First-principles data

Within transition-state theory on rev-vdW-DF2//r2SCAN+rVV10, the reaction O-Sn(OMe)3* + H2O → O-Sn(OH)(OMe)2* + MeOH (co-reactant's ligand exchange; following O-H* + Sn(OMe)4 → O-Sn(OMe)3* + MeOH; the grafted Sn is bonded to one O and one OH of the surface) on hydroxylated rutile SnO2(110), with 4.7 terminal OH and 4.7 bridging OH per nm² (1.29 nm² cell) (remark: r2SCAN+rVV10 missed its lab check on barriers; a barrierless path may exist; a lower path may exist; sensitive to the slab's thickness; the products lie above the transition state; the starting surface has a lower form) is found to have a log_10 r for barrier crossing from the gas phase (r in s⁻¹ per unoccupied site, p = 1 Torr, T = 300 °C) of 4.8, a log_10 r for barrier crossing from the gas phase (r in s⁻¹ per unoccupied site, p = 1 Torr, T = 400 °C) of 4.4, a base-10 logarithm of the forward reaction rate constant (s⁻¹) from the adsorbed complex at 100 °C of 9.8, a base-10 logarithm of the forward reaction rate constant (s⁻¹) from the adsorbed complex at 200 °C of 10.5, a base-10 logarithm of the forward reaction rate constant (s⁻¹) from the adsorbed complex at 300 °C of 11.0 and a base-10 logarithm of the forward reaction rate constant (s⁻¹) from the adsorbed complex at 400 °C of 11.3. Within HSE06 on r2SCAN geometries, an O atom (neighbours Zn at 1.95 Å (which has 4 O), Ga at 2.07 Å (5 O), In at 2.21 Å (6 O), In at 2.29 Å (6 O); 3.53 Å from the defect) at an O vacancy holding one H (charge +1; as H on metal; the missing O was bonded to 2 Ga and 1 Zn; nearest metals Ga at 1.7 Å, Zn at 2.1 Å, Ga at 2.8 Å, Zn at 2.9 Å and In at 3.4 Å) in amorphous phase of In-Ga-Zn-O with 2:1:2 cation stoichiometry (remark: such values missed their lab check; a learned potential made the glass; includes a lasting rearrangement of the glass) is found to have a C_Q(¹⁷O) of -2.25 MHz and an EFG asymmetry parameter η of 0.44. Within rev-vdW-DF2//r2SCAN+rVV10, the ligand transfer F* + AlH(CH3)2 → H* + AlF(CH3)2, which hands H to a top Al atom (originally bonded to 3 O and 3 F) on fluorinated α-Al2O3(0001), with 15.3 F per nm² (1.37 nm² cell) (remark: r2SCAN+rVV10 missed its lab check on barriers; a lower path may exist) is found to have an activation barrier relative to the adsorbed state of 1.65 eV, a saddle-point energy relative to the separated reactants of 1.33 eV, a reverse barrier from an intermediate of 1.58 eV and an overall energy barrier, desorption included (largest energy rise from any state to any later state) of 1.65 eV. The Ti-F pair (Ti(Hf)–F(O)) in monoclinic HfO₂ in #14 (charge -1, spin 1, on the O site with 3 Hf at a mean 2.08 Å, about C1 symmetry, nucleus: Ti with 6 O at 2.13 to 2.34 Å and 1 F at 2.22 Å, part of the defect and with the most spin) was studied in r2SCAN on HSE06 geometries, where its atomic spin population (Voronoi partitioning) equals 1.569 electrons. Within RPBE//r2SCAN+rVV10, the reaction HCl(g) → HCl(surface, split or whole) on clean 4H-SiC(11-20) after uptake of 7.5 HCl/nm² (1.07 nm² cell) (remark: r2SCAN+rVV10 missed its lab check on metals) is found to have a mean differential reaction energy over the range from zero to this coverage of -2.67 eV and a mean differential reaction energy over the coverage step from 3.7 per nm² to this coverage of -2.46 eV. Ir on Zr's site in ZrC in Fm-3m (rich limits set by the pure elements or spontaneous vacancies, ignoring other compounds) was studied in DFT-r2SCAN (remark: not checked against measurements), where its heat of solution of bulk iridium at the Zr-rich limit equals 3.69 eV and its heat of solution of bulk iridium at the C-rich limit equals 2.54 eV. Cl substituting for Si at the metastable form of the coincidence interface of C54 TiSi2(001) with N-terminated TiN(111) (one solute atom per 1.38 nm², matched at 7:19 surface cells, rotated by 4.2°, TiN strained by -3.1% and -3.6%, with a the shortest axis and c the longest) was studied in DFT-r2SCAN (remark: this method missed its lab check; an idealized interface, with no sites tried inside the TiN; the clean interface may be only metastable; the fracture surfaces are metastable; the host has moments that may be an artifact; the conductor would break within itself first), where its change in ideal work of separation per segregant atom, Rice-Wang thermodynamic model, segregant on the TiSi₂ fracture surface (negative if embrittling) equals -3.12 eV and its solute effect on work of separation, ΔW_sep per unit area, solute on the TiSi₂ cleavage surface equals -0.36 J/m2. Within HSE06 on r2SCAN+rVV10 geometries, 2H-MoS2 (P63/mmc) with Cl on 2.08% of the S sites (7.7×10²⁰ cm⁻³) (bulk layered crystal, periodic array of neutral dopants, at the undoped r2SCAN+rVV10 lattice, site symmetry m, no spin-orbit coupling) (remark: not checked against measurements; another form is close in energy, and other methods may prefer it) is found to have a calculated majority-spin in-gap impurity band centroid above the valence band edge of 0.48 eV, a calculated E_min − E_VBM for the majority-spin impurity band in the gap of 0.38 eV, a calculated E_top − E_VBM of the majority-spin in-gap impurity band of 0.52 eV, a proportion of majority-spin in-gap impurity band states occupied by electrons of 100 %, a dopant (Cl) contribution to the spin-majority defect band in the gap of 10 % and a total projected weight on Cl's neighbors of the in-gap impurity states in the majority spin channel of 61 %. Within RPBE//r2SCAN+rVV10, the reaction F(g) → F(surface) on initially bare Au(111), after adsorbing 4.6 F per nm² (0.87 nm² cell) (remark: r2SCAN+rVV10 missed its lab check) is found to have a mean differential reaction energy over the range from zero to this coverage of -2.27 eV. An ordered monolayer of the sulfonic acid C6H6O3S (R-SO3H → RSO3* + H*, R = phenyl, H* on a surface anion) on bare monoclinic ZrO2(001) (3.73 molecules per nm², 1 per cell) was studied in BEEF-vdW on rev-vdW-DF2 geometries (remark: not checked against measurements; the surface may rebuild to a lower form; includes a rearrangement of the surface), where its ΔE_rxn per molecule (vs uncoated surface + gas, negative if favourable) equals -2.14 eV. An O atom (bonded to 1 Ga and 3 Zn; 3.42 Å from the defect) at interstitial H (charge +1; as a hydroxyl; nearest metals Zn at 2.5 Å, Zn at 2.5 Å, Zn at 2.6 Å, Ga at 3.1 Å and In at 3.6 Å) in amorphous In-Ga-Zn oxide (In:Ga:Zn = 1:3:6) was studied in DFT-r2SCAN (remark: such values missed their lab check; a learned potential made the glass; includes a lasting rearrangement of the glass; the sign means little, as η is near 1), where its C_Q(¹⁷O) equals -2.45 MHz and its EFG asymmetry parameter η equals 0.95. MoO₃-covered Mo(321) (1.11 nm² cell) was studied in rev-vdW-DF2 (remark: not checked against measurements; lies above a mixture of thinner and denser layers in rev-vdW-DF2), where its ΔE_ads per adsorbate (mean, 4.5 nm^-2, negative = exothermic) equals -6.76 eV. Within rev-vdW-DF2 with spin-orbit coupling, a bilayer of ZrSSe (S-Zr-Se from the bottom) in AbC BaC stacking (sites lettered from the bottom, anions in capitals) (remark: not checked against measurements) is found to have a Γ-point valence band edge referenced to the upper vacuum level of -5.892 eV, a proportion of the valence-band-edge state localised in layer 1 from the bottom of 17 %, a proportion of the valence-band-edge state localised in layer 2 from the bottom of 83 %, a conduction band minimum at M relative to the top vacuum level of -5.443 eV, a CBM weight on layer 1 from the bottom of 99 % and a CBM weight on layer 2 from the bottom of 1 %. Substitutional Ru on the Ga site in ordered Ga₀.₅Al₀.₅Sb in #115 (an ordered alloy) was studied in G0W0@r2SCAN + r2SCAN+rVV10 relaxation energies (remark: spin-orbit coupling matters here, and is left out; less sure for a partly filled d or f shell; not converged with the cell's size; not checked against measurements), where its (0/+1) donor level above the valence band equals 0.61 eV. The N-B pair (Nᵢ–B(Al)) in AlN (charge +2, spin 1/2, about Cs symmetry, nucleus: Al with 4 N at 1.85 to 1.94 Å, 2.74 Å from the atom with the most spin, mean of 2 alike) was studied in DFT-HSE06 (remark: the isotropic part lacks core polarization), where its smallest-magnitude principal value of the ²⁷Al hyperfine tensor equals 35.9 MHz, its aluminum-27 A-tensor principal value ranked second by magnitude equals 36.4 MHz and its principal ²⁷Al hyperfine coupling of largest magnitude equals 48.2 MHz. The band of the Si-O stretch of OH bonded to Si (mixed with the motion of the slab's own bonds; the 2nd highest in wavenumber of 3 such; 2 modes per cell) at the reacting site after the step O-H* + HfCl4 → O-HfCl3* + HCl on amorphous SiO₂ surface with 4.1 OH groups per nm² (1.5 nm² cell) was studied in r2SCAN+rVV10 (remark: such values missed their lab check in r2SCAN+rVV10; one small patch, and a learned potential made the glass; the product may have lower forms), where its minimum harmonic wavenumber among the band's modes equals 970 1/cm, its harmonic vibrational frequency of the band's highest mode equals 1001 1/cm, its harmonic wavenumber for polarization perpendicular to the surface equals 989 1/cm and its harmonic vibrational wavenumber for polarisation in the surface plane equals 970 1/cm. A Ga atom (bonded to 4 O; 3.25 Å from the defect) at an O vacancy holding one H (charge +1; as H on metal; the missing O was bonded to 2 Ga and 1 Zn; nearest metals Zn at 1.9 Å, Ga at 2.0 Å, Ga at 2.4 Å, Zn at 3.2 Å and Ga at 3.3 Å) in amorphous ternary oxide containing gallium and zinc in a mole ratio of 1 to 2 was studied in HSE06 on r2SCAN geometries (remark: such values missed their lab check; a learned potential made the glass), where its ⁷¹Ga C_Q equals -5.7 MHz. An O atom (bonded to 1 In, 1 Ga and 2 Zn; 3.84 Å from the defect) at interstitial H (charge +1; as a hydroxyl; nearest metals In at 2.5 Å, In at 2.7 Å, In at 2.8 Å, Zn at 2.9 Å and Zn at 3.1 Å) in amorphous phase of In-Ga-Zn-O with 2:1:3 cation stoichiometry was studied in LAK on r2SCAN geometries (remark: such values missed their lab check; a learned potential made the glass; the sign means little, as η is near 1), where its C_Q(¹⁷O) equals -2.57 MHz. A Ga atom (bonded to 4 O; 3.70 Å from the defect) at an O vacancy holding two H (charge 0; as two H on metals; the missing O was bonded to 4 Zn; nearest metals Zn at 1.6 Å, Zn at 2.1 Å, Zn at 2.1 Å, Zn at 2.7 Å and Zn at 3.5 Å) in amorphous ternary oxide containing gallium and zinc in a mole ratio of 1 to 5 was studied in LAK on r2SCAN geometries (remark: such values missed their lab check; a learned potential made the glass; includes a lasting rearrangement of the glass), where its ⁷¹Ga C_Q equals 8.5 MHz. AlH₃(N(CH₃)₃)* → AlH₂(N(CH₃)₃)* + H* on Ir(111) precovered with 6.8 Cl per nm² (1.03 nm² cell) was studied in optB88-vdW//rev-vdW-DF2 (remark: the same calculation in rev-vdW-DF2 missed its lab check on clean surfaces' barriers; the saddle has no imaginary mode on a rigid slab; the clean surface's value is doubtful), where its TS energy shift, covered minus clean surface, gas-referenced equals -0.43 eV. The etch step Br2(g) → Br (on a further Ge) + Br (on the site's own Ge), with the surface's Ge-Ge and Ge-Ge (the named bond) parted (the first reaction of Br2 near the Ge-Ge back bond of (*Ge)2GeBr2; once the site has reacted with 1 HBr) on Ge(111) with one H bonded to every outermost Ge atom (1.25 nm² cell) was studied in r2SCAN+rVV10, where its zero-point correction to the activation barrier from the adsorbed state equals -0.02 eV, its zero-point contribution to the energy of the transition state above the separated reactants equals -0.01 eV, its zero-point energy correction to the pre-reaction adsorption energy equals 0.01 eV and its zero-point contribution to the reaction energy, referenced to the separated reactants and taken to the product equals 0.01 eV. Within DFT-r2SCAN, an O atom (bonded to 2 In and 2 Zn; 2.86 Å from the defect) at an O vacancy holding one H (charge +1; as H on metal; the missing O was bonded to 1 In and 3 Zn; nearest metals Zn at 1.9 Å, Zn at 1.9 Å, In at 2.4 Å, Zn at 2.8 Å and In at 3.0 Å) in amorphous ternary oxide containing indium and zinc in a mole ratio of 1 to 2 (remark: not checked against measurements; a learned potential made the glass; includes a lasting rearrangement of the glass; without the cell's charged background, about 0.2 eV higher per unit of positive charge; with the core hole its sign may differ) is found to have an initial-state O 1s core-level binding energy shift relative to the O average in the defect-free film of 0.06 eV and an initial-state chemical shift of the O 1s XPS binding energy from the same atom's defect-free value of -0.31 eV. Within DFT-r2SCAN, an unsupported Ø 0.45 nm nanowire with [2-1-10] axial orientation, made of Re in #194 (3 atoms per repeat) (remark: not checked against measurements; magnetic here, unlike the bulk, perhaps spuriously) is found to have a formation energy per atom relative to the parent bulk crystal at 0 K of 3.111 eV atom⁻¹ and a (E − E_bulk)/A at 0 K (A the nominal surface area) of 3.83 J/m2. Within rev-vdW-DF2, the atomic S adsorbate on the Ta(110) slab (1.6 S atoms/nm², most stable site) (remark: this method missed its lab check on pure metals) is found to have a binding energy of S on the surface with respect to gaseous H₂S − H₂ (negative when exothermic) of -3.46 eV.